First-principles data

DFT (PBE) predicts that tetragonal FeSi$_2$ (iron disilicide) (#123) has a min. optical phonon freq. at Γ (imag. as negative) of 222.8 cm⁻¹.